Simulation summary

Q: What does SevenNet-0 (machine-learned potential) give for Sr3Ga2Se6 (I4/mmm)?
A: The frequency of the lowest Γ-point optical mode (negative values denote imaginary frequencies) is 19.73 1/cm.

Task: estimate the WC result for LiScTe2 (P-3m1).
Answer: electron band mass 0.55 m0

Q: What does GGA-PBEsol give for Ti2Bi (I4/mmm)?
A: The average volume per atom is 20 Å³/atom.

Task: estimate the GGA-PBEsol result for LiZrCu4 (F-43m).
Answer: frequency of the lowest Γ-point optical mode (negative values denote imaginary frequencies) 114.2 1/cm

Q: What does OFR2 give for Mg6AlGa (P4/mmm)?
A: The average volume per atom is 20 Å³/atom.

Task: estimate the GGA-PBEsol result for Be2Cd3Se5 (R3m) (constrained to the Be2Zn3Se5 lattice).
Answer: frequency of the lowest Γ-point optical mode (negative values denote imaginary frequencies) -34.81 1/cm

Task: estimate the HSE result for BaAlGeF (P4/nmm).
Answer: E_form -1.8 eV per atom

Q: What does GGA-PBEsol give for Cs2AgIrCl6 (P-3m1)?
A: The Debye temperature (elastic) is 110.4 K.

Q: What does r²SCAN give for Au4AgSn3 (Pmm2)?
A: The average volume per atom is 22 Å³/atom.

Task: estimate the GGA-PBEsol result for Cs3H2I (P-3m1).
Answer: maximum phonon frequency at Γ (simulation cell) 619.0 1/cm

Task: estimate the MACE-MPA-0 (machine-learned potential) result for Ge4Sn2SeTe5 (P3m1).
Answer: elastic modulus C44 12.09 GPa, Hill-averaged Poisson ratio 0.304, speed of sound (longitudinal, polycrystalline) 2.785 km s⁻¹, transverse sound velocity vt of the polycrystalline aggregate 1.478 km s⁻¹ and Debye temperature (elastic) 159.5 K

Q: What does revM11 give for CdInSbSe (R3m) (constrained to the CdGaSbSe lattice)?
A: The calculated VBM–CBM gap is 4.6 eV.

Q: What does r²SCAN+rVV10 give for MgGa3O (Pm-3m)?
A: The E_form is -0.1 eV per atom.

Task: estimate the HSE result for Cd3Zn2S4Te (R3m).
Answer: calculated minimum direct band gap 1.210 eV

Q: What does PET-OMAD-S (machine-learned potential) give for Pb5SnS2Te4 (Pm) (-3.6% biaxial strain in the (100) plane)?
A: The frequency of the lowest Γ-point optical mode (negative values denote imaginary frequencies) is 25.22 1/cm.

Task: estimate the TASK result for K2SrCd2S4 (C2/m).
Answer: calculated minimum direct band gap 3.281 eV

Q: What does DFT-LDA give for ZrPt3S8 (P-3m1)?
A: The elastic modulus C33 is 34.46 GPa, the elastic modulus C44 is 29.86 GPa and the Hill-averaged Poisson ratio is 0.247.

Task: estimate the r²SCAN result for Y4VP2Se (P2/m) (remark: without LO-TO splitting).
Answer: ω_max(Γ) 307 1/cm

Task: estimate the PET-OMat-S (machine-learned potential) result for Co2Ni4Pt3 (C2/m).
Answer: E_form 0.0 eV per atom

Task: estimate the DFT-LDA result for silicon ditelluride (Ibam).
Answer: average volume per atom 32 Å³/atom

Q: What does MACE-MPA-0 (machine-learned potential) give for NiSn4 (I4/mmm) (+1.2% biaxial strain parallel to (001)) (remark: without LO-TO splitting)?
A: The ω_max(Γ) is 162 1/cm.

Q: What does GGA-PBEsol give for ScNiZn4 (P-6m2)?
A: The E_form is -0.3 eV per atom.

Q: What does GGA-PBEsol give for AuIrS2 (R-3m) (ε_[0001] = -2%, uniaxial)?
A: The average volume per atom is 19 Å³/atom.

Task: estimate the r²SCAN+D4 result for Mg4ZnS2Se3 (Imm2) (-0.75% biaxial strain parallel to (001)).
Answer: average volume per atom 24 Å³/atom

Q: What does WC give for IrBr3 (C2/m)?
A: The calculated VBM–CBM gap is 1.3 eV.

Task: estimate the DFT-LDA result for Ti3Nb3Ir2 (R32) (remark: doubtful: it includes the strain energy of another functional's geometry).
Answer: E_form -0.5 eV per atom

Q: What does r²SCAN give for La2Co4Ge3As (Amm2)?
A: The density is 7.774 g/cm3, the mean nearest-neighbour distance is 2.521 angstrom, the cell parameter a is 5.868 angstrom, the unit-cell edge length b is 5.881 angstrom, the c-axis lattice parameter is 9.983 angstrom and the average nearest-neighbor distance at the 4-coordinate Ge site is 2.351 angstrom.

Task: estimate the r²SCAN+D3(BJ) result for P4SeS (P-1).
Answer: density 2.846 g/cm3, mean nearest-neighbour distance 2.204 angstrom, cell parameter a 5.698 angstrom, unit-cell edge length b 6.482 angstrom, c-axis lattice parameter 7.974 angstrom and mean nearest-neighbour (NN) distance of selenium for a coordination number of 2 2.299 angstrom

Task: estimate the r²SCAN result for Na2NiO2 (P-3m1).
Answer: density 3.170 g/cm3, mean nearest-neighbour distance 2.125 angstrom, cell parameter a 3.103 angstrom, c-axis lattice parameter 8.583 angstrom and average nearest-neighbor distance at the 4-coordinate Na site 2.389 angstrom

Q: What does DFT-LDA give for Ti2WNi (Fm-3m) (ε_[001] = +1.5%, uniaxial)?
A: The average volume per atom is 14 Å³/atom.

Q: What does DFT-LDA give for AgCuTlInS4 (I-4)?
A: The frequency of the lowest Γ-point optical mode (negative values denote imaginary frequencies) is 44.23 1/cm.

Task: estimate the HSE result for Hg3S2Se (Immm) (on the lattice of Cd3S2Se).
Answer: average DOS within approximately ±0.2 eV of the Fermi level 0.326 states/eV per atom